First-principles data

Q: What does Boltzmann equation in r²SCAN give for GdZnPO [R3̄m] (remark: without scattering by spins)?
A: The lattice thermal conductivity along the least conductive direction at 300 K (BTE, r2SCAN) is 5.02 W/m-K and the average lattice thermal conductivity at 300 K from the Boltzmann transport equation with r2SCAN is 8.25 W/m-K.

Q: What does Boltzmann equation in r²SCAN+rVV10 give for Ge2Te3 [P-31m] (remark: without scattering by electrons)?
A: The lattice thermal conductivity along the least conductive direction at 300 K (BTE, r2SCAN) is 0.94 W/m-K.

Task: estimate the Boltzmann equation in r²SCAN+rVV10 result for Fe3RuS8 [P2/m] (temperature: 300).
Answer: lattice thermal conductivity along the least conductive direction at 300 K (BTE, r2SCAN) 25.64 W/m-K and lattice thermal conductivity anisotropy ratio κ_max/κ_min at 300 K (BTE, r2SCAN) 2.05